Computed values

first intermediate in Si–Ge bond rupture by aqueous HF2⁻ attack on a SiH(GeH3)(OH)–GeH3 cluster representing SiGe, 3 further explicit waters, etchant at 1 mol/L, associative path; at this point: adduct | ωB97M-V/SMD//B3LYP-D4 | Wiberg bond order between the central Si and the leaving Ge: 0.93 | IAO-derived charge of the silicon center: 0.86 e | q_IAO(leaving Ge): 0.16 e | Wiberg bond order (WBO) of the new silicon–fluorine bond: 0.41
am-InGaZnO4, Ga atom (bonded to 4 O; 2.58 Å from the defect) at an O vacancy holding two H (charge +2; as one H on metal and a hydroxyl; the missing O was bonded to 1 Ga and 3 Zn; nearest metals Zn at 1.8 Å, Zn at 1.9 Å, Zn at 2.7 Å, Ga at 3.1 Å and In at 3.4 Å) | DFT (r2SCAN) (remark: such values missed their lab check; a learned potential made the glass) | ⁷¹Ga NMR quadrupolar coupling parameter C_Q: 22.5 MHz | η_Q: 0.43
β-Si3N4(0001) with surface densities of 6.0 NH2/nm² and 6.0 NH/nm², etch step (*N)2(*NH)SiF + FNO(g) → (*N)2SiF2 + *NH(NO) (FNO breaking the Si-N back bond (to *NH)), 1.50 nm^2 surface supercell | HSE06-D3(BJ)//r²SCAN+rVV10 (remark: r2SCAN+rVV10 missed its lab check on barriers; a lower path may exist) | energy barrier from the adsorbed state: 1.37 eV | apparent activation barrier relative to the separated reactants: 1.25 eV | E_b,rev: 0.49 eV | highest overall barrier between any state and a later state on the energy profile: 1.37 eV
I transfer from adsorbed MoI4 to the Mo/Si-terminated tetragonal MoSi2(110) surface to give MoI3* and I* | harmonic transition-state theory on rev-vdW-DF2 (remark: this method missed its lab check on barriers; the saddle has no imaginary mode on a rigid slab) | log₁₀ of the forward rate constant k_f (s⁻¹) at 200 °C: 7.4 | log₁₀ of the forward rate constant k_f (s⁻¹) at 300 °C: 8.4 | log₁₀ of the forward rate constant k_f (s⁻¹) at 400 °C: 9.1 | log10(k_rev/s⁻¹) at 300 °C, per site at unit coverages: 10.6 | log10 of the reactive uptake coefficient per gas-surface collision at T = 300 °C: 0.0
gas-phase reaction cyclo[C(CO)CHCHCHCH] → cyclo[CCHCHCHCH] + CO | a collision-limit estimate on ωB97M(2)//PBE0-D3(BJ) with Lindemann falloff (remark: not checked against measurements) | log10 of the upper-bound rate coefficient in s⁻¹ (300 °C, 100 Pa N2 buffer gas): -11.5
(2×1) Si(100) with H on every dimer atom, one each, etch step (*Si)2SiF2 + HF(g) + H2O(g) → (*Si)SiF3 + *SiH + H2O(g) (HF breaking the Si-Si back bond, with H2O as the proton's relay; once the site has reacted with 1 HF), 1.18 nm^2 surface supercell | rev-vdW-DF2//r²SCAN+rVV10 (remark: not checked against measurements) | ΔE_co-ads of the two molecules prior to reaction (negative means binding): -0.74 eV | ΔE_rxn (separated reactants → separated products): -1.11 eV | reaction energy from the separated reactants to the adsorbed products, before desorption: -1.18 eV | ΔE_des of the gaseous product: 0.08 eV
platinum silicide (Pnma), freestanding nanowire (growth direction [100], diameter 0.74 nm), 16 atoms per unit cell, composition Pt8Si8, T = 300 K, transport along the wire axis | RPBE on rescaled r²SCAN geometries (remark: not checked against measurements; partly reconstructed from the ideal cut) | ballistic electrical conductance for a chemical potential shift of -0.2 eV: 2.26 G₀ | ballistic electrical conductance for a chemical potential shift of -0.1 eV: 1.90 G₀ | ballistic electrical conductance for a chemical potential shift of +0.1 eV: 2.47 G₀ | ballistic electrical conductance for a chemical potential shift of +0.2 eV: 2.17 G₀
copper (Fm-3m), fully relaxed (001)[110] shear deformation | DFT (r2SCAN) (remark: past the first instability in r2SCAN) | shear stress based on instantaneous area at a shear strain γ of 17.5%: 10.0 GPa | shear stress based on instantaneous area at a shear strain γ of 21%: 10.3 GPa | shear stress based on instantaneous area at a shear strain γ of 24.5%: 10.3 GPa | shear stress based on instantaneous area at a shear strain γ of 28%: 9.83 GPa
amorphous InGaZnO_x (In/Ga/Zn molar ratio 10/1/1), interstitial H (charge 0; as H on metal; nearest metals Zn at 1.8 Å, In at 2.4 Å, Ga at 2.7 Å, In at 3.0 Å and Ga at 3.1 Å) | DFT (r2SCAN) (remark: not checked against measurements; a learned potential made the glass; this form is never the stable one in HSE06) | standard deviation of the complete electron paramagnetic resonance line shape from hyperfine coupling to indium, gallium and hydrogen nuclei: 22.5 mT | standard deviation σ of the entire In, Ga and H hyperfine pattern in ESR after removing the nucleus with the largest contribution: 12.8 mT | PR_spin (fraction of cell, ≈180 atoms): 0.028
amorphous Al2O3 surface with an OH density of 7.2 nm⁻², reaction [C6H13S]* + MoO2Cl2 → Cl* + [C6H13S]MoO2Cl at a full inhibitor layer of hexanethiol (bound by HexSH + OH* → C6H13S* + H2O; 4.5 per nm²), less one molecule per cell,, in-plane cell area 1.11 nm², pressure of the gas 10 Pa | transition-state theory on optB88-vdW//r²SCAN+rVV10 (remark: not checked against measurements; from a constrained structure, not a true saddle; one patch of a glass that a learned potential made; the products lie above the transition state; the separated products may be too high; the slab has a lower form; the top may be a constrained point on the way into the layer; with estimated vibrations) | lg(r_net / s⁻¹) per site, competing pathways excluded, T = 250 °C: -1.7 | lg(r_net / s⁻¹) per site, competing pathways excluded, T = 400 °C: -1.4 | lg(r_net / s⁻¹) per site, competing pathways excluded, T = 550 °C: -1.1
gas-phase reaction BCl2(SH) → BCl2 + SH | a collision-limit estimate on ωB97M(2)//PBE0-D3(BJ) (remark: not checked against measurements) | upper bound on log10(k∞/s⁻¹) at 200 °C: -30.8 | upper bound on log10(k∞/s⁻¹) at 300 °C: -22.4 | upper bound on log10(k∞/s⁻¹) at 400 °C: -16.4
Si adatom on a MnP-type PdSi(011) surface whose outermost layer is silicon, without reconstruction, thermodynamically most stable termination | r²SCAN + transition-state theory with r²SCAN vibrations (remark: this method missed its lab check on pure metals' adatoms; this ideal face wouldn't be stable in equilibrium) | log10 of the defect diffusion coefficient in cm²/s at 300 °C perpendicular to [100]: -6.9
single-layer GeSe with the SnS-type structure, at +4% strain along the zigzag axis with the other axis held, uniform polarization reversal at fixed lattice | DFT (r2SCAN) (remark: not checked against measurements) | energy barrier for polarization reversal: 451.59 meV per 4-atom cell
step in which adsorbed RuF2 and adsorbed H react to give adsorbed RuF and adsorbed HF on Ru(0001) | harmonic transition-state theory on RPBE//rev-vdW-DF2 (remark: a lower path, on which other bonds change too, may exist; a lower minimum than the products' lies just after the saddle) | log10(k_rev/s⁻¹) at 300 °C, per site at unit coverages: 5.6
dangling bond on an N atom bonded to three Ga, near Si3N4/polar-GaN interfaces, 0.8 Å into the GaN from interface 2, the N face, (000-1), of GaN against Si3N4, total charge 0, reaction: N-H + H′2 → N-H′ + HH′ | HISS (remark: one path at one site in one model; an end point may not be fully relaxed; more than one step, with one saddle converged; the path dips below its start; not checked against measurements) | forward activation energy: 1.06 eV
nickel monosilicide (Pnma), substrate-free layer, 1.84 nm thick, parallel to the (010) plane, 11 layers of atoms, upper face decorated with ordered oxygen adatoms at an areal density of 3.5 nm⁻² | RPBE on rescaled r²SCAN geometries (remark: this method missed its lab check on elements' work functions) | electron work function W, mean of the top and bottom sides: 4.76 eV
Zn in place of one Co atom 0.9 Å below the Co/Si-terminated CoSi(100) surface, Zn relaxes off the site | r²SCAN+rVV10 on rescaled rev-vdW-DF2 geometries (remark: the same calculation in rev-vdW-DF2 missed its lab check on pure metals; the slab may have a lower magnetic state) | energy of the impurity at this site relative to the same kind of site 4.3 Å deep (negative means more stable here): -1.14 eV
bare tetragonal SrTiO3(001), TiO2-ended, etch step NF3(g) → F (on 1 Ti) + NF2 (on 1 Ti), where the NF2 is held only through its F, with no bond from its N to the surface (NF3 breaking its N-F bond), 1.21 nm² cell | r²SCAN+rVV10 (remark: not checked against measurements; a far lower form of the product probably exists) | reaction energy from the separated reactants to the product: -1.22 eV
Sb_4 on clean Ti-terminated TiN(111), most stable configuration found, no reaction with the surface | r²SCAN+rVV10 (remark: this method missed its lab check; the program warned about an electronic state; the slab's magnetism may be an artefact) | energy gain per atom on clustering of isolated adatoms (positive if clustering is favorable): 0.02 eV | energy required to detach a single atom from the cluster onto the bare surface as an isolated adatom: 0.03 eV | mean adsorption energy per atom relative to free atoms (positive = exothermic): 4.85 eV | fragmentation energy, N → 2 + 2 atoms, both fragments adsorbed: 0.07 eV
clean Si(001)-2×1, strained by −3.0% in its plane, reaction Sb (adatom) + Si (top layer) → Sb (top layer) + Si (adatom) (incorporation of an adatom), 2.22 nm² cell | r²SCAN+rVV10 | mean length of the Sb atom's bonds to the host (as an adatom): 2.61 Å | mean length of the Sb atom's bonds to the host (in the top layer): 2.61 Å
a free-standing (110) film of 4 cation layers cut from tetragonal (P42/nmc) HfO2, indexed on a 3.6 × 3.6 × 5.2 Å cell, in-plane lattice relaxed, with areas as cut, bare, held to its symmetry | LDA on r²SCAN+rVV10 geometries (remark: not checked against measurements) | energy of the parent bulk crystal relative to the bulk monoclinic (P21/c) phase: 114.6 meV per cation
outward hopping of atomic C at the Pd(111) facet, 1.7 C/nm², most stable site at 2.15–4.3 Å depth → most stable site at depth ≤ 2.15 Å | r²SCAN+rVV10 on rescaled rev-vdW-DF2 geometries | overall barrier height excluding zero-point energy: 1.47 eV
gaseous THF, name: tetrahydrofuran | B2GP-PLYP-D3(BJ)//ωB97X-D3(BJ) | ionisation energy (vertical): 9.57 eV | adiabatic ionisation potential (AIP): 9.32 eV
gas-phase reaction TiF4(SMe2) → TiF4 + Me2S | CCSD(T)//PBE0-D3(BJ) (remark: not checked against measurements) | reaction enthalpy for bond cleavage at 298 K: 54.4 kJ mol⁻¹
amorphous ternary oxide containing indium and gallium in a mole ratio of 1 to 1, Ga atom (bonded to 4 O; 3.08 Å from the defect) at an O vacancy (charge 0; the missing O was bonded to 1 In and 2 Ga; nearest metals Ga at 1.6 Å, In at 2.2 Å, Ga at 3.1 Å, Ga at 3.7 Å and In at 3.8 Å) | LAK on r²SCAN geometries (remark: such values missed their lab check; a learned potential made the glass) | ⁷¹Ga NMR quadrupolar coupling parameter C_Q: 27.5 MHz
the gas-phase reaction GeMe3(CF3) → GeMe2(CF3) + Me | CCSD(T)//PBE0-D3(BJ) | reaction enthalpy for bond cleavage at 298 K: 345.3 kJ mol⁻¹
gas-phase ligand exchange between MoOCl3 and Si2H6 to form MoH(O)Cl2 and SiH3SiH2Cl | ωB97X-D3(BJ) | reaction entropy change ΔS at 298 K and a pressure of 1 bar: 14.3 J/(mol K) | ΔZPE_rxn: 1.0 kJ mol⁻¹
Ga2PdLu (Cmcm), r2SCAN-relaxed structure, a < c < b | r²SCAN + spin-orbit coupling | ballistic conductance per unit area across the (001) plane: 0.458 ×10¹⁵ S/m² | ballistic conductance per unit area across the (100) plane: 0.535 ×10¹⁵ S/m² | ballistic conductance per unit area across the (010) plane: 0.435 ×10¹⁵ S/m² | ballistic conductance per unit area across the (110) plane: 0.520 ×10¹⁵ S/m² | ballistic conductance per unit area across the (101) plane: 0.523 ×10¹⁵ S/m² | ballistic conductance per unit area across the (011) plane: 0.478 ×10¹⁵ S/m²
gas-phase reaction InCl3(OH2) → InCl3 + H2O | CCSD(T)//PBE0-D3(BJ) | reaction enthalpy for bond cleavage at 298 K: 76.6 kJ mol⁻¹
anatase-phase TiO2, pseudomorphic (001) layer, biaxial strain ε_∥ = +0.5%, I41/amd, indexed on the ideal anatase cell with b ≥ a, one domain, constant-strain conditions at 0 K | r²SCAN+rVV10 with PBEsol's Born charges and ε∞ (remark: this method missed its lab check) | out-of-plane dielectric constant between fields of ±1 MV/cm: 27.6 | out-of-plane induced polarization at 1 MV/cm: 2.35 μC cm⁻² | stored energy density at an out-of-plane field of 1 MV/cm: 1.16 J/cm³
a 5-atom Co cluster on Co(0001), lowest flat-lying form | RPBE | minimum Co–Co distance within the cluster: 2.42 Å | nearest-neighbor distance to a surface Co atom: 2.34 Å | net Bader charge of the cluster: 0.11 e | total Hirshfeld spin moment of the cluster: 10.1 μ_B | cluster/support interaction energy with the isolated cluster kept at its adsorbed geometry (positive for attraction): 9.53 eV
short-circuited Ru(0001)/Pca2_1-Hf0.5Zr0.5O2(111)/Ru(0001) heterostructure, 6 cation planes thick, ordered alloy, hcp Ru strained to fit the film, abrupt single-domain model, polarization counted from cubic fluorite, with Si in place of all the outermost cations at its top interface, at the bottom electrode | RPBE on r²SCAN+rVV10 geometries (remark: the same calculation in r2SCAN+rVV10 missed its lab check; includes any change in the interface's bonding) | Φ_n(P away from electrode) − Φ_n(P toward electrode): -0.10 eV